DFT results

r²SCAN, of the electrons alone, at long wavelengths gives LiMgH3 [Pna2_1] a refractive index of 1.939 and a birefringence of 0.012.
r²SCAN, of the electrons alone, at long wavelengths predicts that Th2Se5 [Pbcn] has a refractive index of 4.371 and a birefringence of 1.867.
r²SCAN, of the electrons alone, at long wavelengths predicts that BaThO3 (barium thorate) [Imma] has a refractive index of 2.000 and a birefringence of 0.027.
r²SCAN, of the electrons alone, at long wavelengths gives LiBaCl3 [Imma] a refractive index of 1.753 and a birefringence of 0.024.
r²SCAN, of the electrons alone, at long wavelengths gives β-lanthanum pentaborate a refractive index of 1.730 and a birefringence of 0.030.
r²SCAN, of the electrons alone, at long wavelengths predicts that Pb3ZrO6 [R3] has a refractive index of 2.438 and a birefringence of 0.076.
r²SCAN, of the electrons alone predicts that LiAsF6 (lithium hexafluoroarsenate) [R-3] has a refractive index of 1.412 and a birefringence of 0.000.
r²SCAN, of the electrons alone, at long wavelengths gives AgSbP2S6 [P2_1] a refractive index of 2.570 and a birefringence of 0.138.
r²SCAN, of the electrons alone, at long wavelengths predicts that NaAl(SO4)2 [R-3] has a refractive index of 1.558 and a birefringence of 0.004.
r²SCAN, of the electrons alone, at long wavelengths gives NaCu3O2 [R-3m] a refractive index of 2.330 and a birefringence of 0.030.
r²SCAN, of the electrons alone, at long wavelengths gives Rb2W4O13 [Cmm2] a refractive index of 2.121 and a birefringence of 0.160.
r²SCAN, of the electrons alone, at long wavelengths predicts that LaCuZnP2 [P3m1] has a refractive index of 4.002 and a birefringence of 0.185.
r²SCAN, of the electrons alone, at long wavelengths gives LiSr3SbO6 [R-3c] a refractive index of 1.848 and a birefringence of 0.021.
r²SCAN, of the electrons alone, at long wavelengths predicts that Li3NbO4 (lithium orthoniobate) [P-43m] has a refractive index of 1.736 and a birefringence of 0.000.
r²SCAN, of the electrons alone, at long wavelengths predicts that ZnPt(CN)4 (zinc tetracyanoplatinate) [Pccm] has a refractive index of 1.660 and a birefringence of 0.183.
r²SCAN, of the electrons alone, at long wavelengths gives BaSr2SiO5 [I4/mcm] a refractive index of 1.835 and a birefringence of 0.016.
r²SCAN, of the electrons alone, at long wavelengths predicts that Ca(N3)2 (calcium azide) [Ccce] has a refractive index of 1.700 and a birefringence of 0.461.
r²SCAN, of the electrons alone, at long wavelengths gives Ba5Hf5Ge2S19 [P2_1] a refractive index of 2.723 and a birefringence of 0.041.
r²SCAN, of the electrons alone, at long wavelengths predicts that Na2Nb2(P2O7)3 [P63/m] has a refractive index of 1.689 and a birefringence of 0.058.
r²SCAN, of the electrons alone, at long wavelengths predicts that NaMgBO3 [C2/c] has a refractive index of 1.613 and a birefringence of 0.067.
r²SCAN, of the electrons alone, at long wavelengths predicts that CsAlO2 (cesium aluminate) [Immm] has a refractive index of 1.603 and a birefringence of 0.024.
r²SCAN, of the electrons alone predicts that LiCN [Pnma] has a refractive index of 1.394 and a birefringence of 0.053.
LDA, of the electrons alone gives SnO2 (tin dioxide) [C2/m] a refractive index of 2.073 and a birefringence of 0.169. Measurements on SnO2 (cassiterite, P42/mnm) find a size of the birefringence of 0.1 (single crystal, natural gem). Measurements on SnO2 (tetragonal, P42/mnm) find a refractive index of 1.997 (293 K).
r²SCAN, of the electrons alone, at long wavelengths gives NaLi5Sb2 [P4/mmm] a refractive index of 2.869 and a birefringence of 0.002.